Relaxed structures from a DFT study of the gas-phase abstraction TaH3Cp2 + F → TaH2Cp2 + HF

They can include metastable forms and fragments. Learned potentials proposed many of the starting structures.

The products' complex (10 C, 1 F, 13 H and 1 Ta atoms, doublet), relaxed in ωB97X-D3(BJ):
25
pbc="F F F"
Ta -0.241 0.12 -0.276
C -0.133 2.297 0.742
H -1.008 2.729 1.223
C 0.826 1.452 1.37
H 0.815 1.144 2.415
C 1.794 1.099 0.386
H 2.679 0.488 0.553
C 1.421 1.71 -0.849
H 1.96 1.642 -1.793
C 0.232 2.457 -0.618
H -0.311 3.038 -1.361
C -0.087 -2.055 0.657
H -0.044 -2.186 1.737
C 1.017 -1.869 -0.226
H 2.067 -1.857 0.061
C 0.512 -1.73 -1.553
H 1.101 -1.585 -2.458
C -0.905 -1.853 -1.489
H -1.589 -1.789 -2.333
C -1.271 -2.051 -0.135
H -2.285 -2.16 0.243
H -1.24 0.656 -1.633
H -1.831 0.375 0.518
H -1.743 0.062 1.938
F -1.735 -0.134 2.879
